ωB97M-V/C-PCM//B3LYP-D4 with no outer waters gives the aqueous equilibrium [SiO(OH)3]⁻ + C6H6O ⇌ [SiO(C6H5O)(OH)2]⁻ + H2O (ligand, in any protonation state: phenolate) (remark: not checked against measurements, and ωB97M-V/SMD's mean absolute error on binding constants is 9.3 log units) a log K at 25 °C of -2.2.

r2SCAN-D4/SMD//B3LYP-D4 with 12 explicit outer waters gives the displacement of 2 H2O from [Hf(OH)2(H2O)6]²⁺(aq) by C3H6O3(aq) to form [Hf(C3H4O3)(H2O)6]²⁺(aq) (ligand, in any protonation state: L-lactate) (remark: not checked against measurements, and ωB97M-V/SMD's mean absolute error on binding constants is 2.5 log units) a log K at 25 °C of 9.0.

ωB97M-V/SMD//B3LYP-D4 with no outer waters gives the complexation reaction [Hf(OH)4(H2O)2] + C6H5NO2 ⇌ [Hf(C6H4NO2)(OH)3(H2O)2] + H2O in aqueous medium (ligand, in any protonation state: picolinate) (remark: not checked against measurements, and ωB97M-V/SMD's mean absolute error on binding constants is 9.3 log units) a log K at 25 °C of 6.4 and a standard reaction free energy ΔG° at 25 °C of -36.5 kJ mol⁻¹.

r2SCAN-D4/SMD//B3LYP-D4 with 12 explicit outer waters gives the complexation reaction [Zr(OH)4(H2O)2] + C7H6O3 ⇌ [Zr(C7H5O3)(OH)3(H2O)2] + H2O in aqueous medium (ligand, in any protonation state: salicylate) (remark: not checked against measurements, and ωB97M-V/SMD's mean absolute error on binding constants is 2.5 log units) a log K at 25 °C of 5.5.

ωB97M-V/SMD//B3LYP-D4 with no outer waters gives the substitution equilibrium [Ge(OH)6]²⁻ + C3H6O3 ⇄ [Ge(C3H4O3)(OH)4]²⁻ + 2 H2O in aqueous medium (ligand, in any protonation state: L-lactate) (remark: not checked against measurements, and ωB97M-V/SMD's mean absolute error on binding constants is 9.3 log units) a log K at 25 °C of 14.7 and a standard reaction free energy ΔG° at 25 °C of -84.1 kJ mol⁻¹.

PBE0-D3(BJ)/SMD//B3LYP-D4 with 12 explicit outer waters gives the complexation reaction [TeF3(OH)(H2O)] + HF ⇌ [TeF4(H2O)] + H2O in aqueous medium (remark: not checked against measurements, and ωB97M-V/SMD's mean absolute error on binding constants is 2.5 log units) a log K at 25 °C of -1.3.

ωB97M-V/C-PCM//B3LYP-D4 with no outer waters predicts that the substitution equilibrium [WO2(C3H2O4)(OH)2]²⁻ + C3H4O4 ⇄ [WO2(C3H2O4)2]²⁻ + 2 H2O in aqueous medium (ligand, in any protonation state: malonate) (remark: not checked against measurements, and ωB97M-V/SMD's mean absolute error on binding constants is 9.3 log units) has a log K at 25 °C of 7.7.

LC-ωPBE-D3(BJ)/SMD//B3LYP-D4 with no outer waters predicts that ligand substitution in aqueous medium ([Ru(OH)4(H2O)2] + C6H8O7 ⇄ [Ru(C6H5O7)(OH)(H2O)2] + 3 H2O) (ligand, in any protonation state: citrate) (remark: not checked against measurements, and ωB97M-V/SMD's mean absolute error on binding constants is 9.3 log units) has a log K at 25 °C of 16.9.

r2SCAN-D4/SMD//B3LYP-D4 with 12 explicit outer waters predicts that the reaction [Ru(OH)4(H2O)2] + NO3⁻ + H⁺ ⇌ [Ru(NO3)(OH)3(H2O)2] + H2O in aqueous solution (ligand, in any protonation state: nitrate) (remark: not checked against measurements, and ωB97M-V/SMD's mean absolute error on binding constants is 2.5 log units) has a log K at 25 °C of 0.0.

LC-ωPBE-D3(BJ)/SMD//B3LYP-D4 with no outer waters gives the complexation reaction [CrO2(OH)2] + C2H4O2 ⇌ [CrO3(C2H4O2)] + H2O in aqueous medium (ligand, in any protonation state: acetate) (remark: not checked against measurements, and ωB97M-V/SMD's mean absolute error on binding constants is 9.3 log units) a log K at 25 °C of -3.8.

ωB97M-V/C-PCM//B3LYP-D4 with no outer waters gives the substitution of C2H4O2 for H2O in aqueous [Hf(C2H3O2)(OH)(H2O)4]²⁺ to form [Hf(C2H3O2)2(H2O)4]²⁺ (ligand, in any protonation state: acetate) (remark: not checked against measurements, and ωB97M-V/SMD's mean absolute error on binding constants is 9.3 log units) a log K at 25 °C of 1.2.

ωB97M-V/SMD//B3LYP-D4 with 12 explicit outer waters predicts that the aqueous equilibrium [Te(HO2)(OH)3(H2O)] + H2O2 ⇌ [Te(HO2)2(OH)2(H2O)] + H2O (ligand, in any protonation state: peroxide) (remark: not checked against measurements, and ωB97M-V/SMD's mean absolute error on binding constants is 2.5 log units) has a log K at 25 °C of -0.2 and a standard reaction free energy ΔG° at 25 °C of 1.0 kJ mol⁻¹.

r2SCAN-D4/SMD//B3LYP-D4 with no outer waters gives the addition of neutral C2H4O2 to [TeO(OH)2(H2O)] yielding [Te(C2H3O2)(OH)3(H2O)] in aqueous medium (ligand, in any protonation state: acetate) (remark: not checked against measurements, and ωB97M-V/SMD's mean absolute error on binding constants is 9.3 log units) a log K at 25 °C of 2.2.

LC-ωPBE-D3(BJ)/SMD//B3LYP-D4 with no outer waters gives the aqueous equilibrium [TaO(OH)4(H2O)]⁻ + C7H6O3 ⇌ [TaO(C7H4O3)(OH)2(H2O)]⁻ + 2 H2O (ligand, in any protonation state: salicylate) (remark: not checked against measurements, and ωB97M-V/SMD's mean absolute error on binding constants is 9.3 log units) a log K at 25 °C of 10.6.

r2SCAN-D4/SMD//B3LYP-D4 with 12 explicit outer waters predicts that [Hf(C2H3O2)(OH)5]2- + C2H4O2 = [Hf(C2H3O2)2(OH)4]2- + H2O (aqueous) (ligand, in any protonation state: acetate) (remark: not checked against measurements, and ωB97M-V/SMD's mean absolute error on binding constants is 2.5 log units) has a log K at 25 °C of 3.8.

LC-ωPBE-D3(BJ)/SMD//B3LYP-D4 with no outer waters predicts that the complexation reaction [VO(OH)3] + C6H8O7 ⇌ [VO(C6H6O7)(OH)(H2O)] + H2O in aqueous medium (ligand, in any protonation state: citrate) (remark: not checked against measurements, and ωB97M-V/SMD's mean absolute error on binding constants is 9.3 log units) has a log K at 25 °C of 0.4.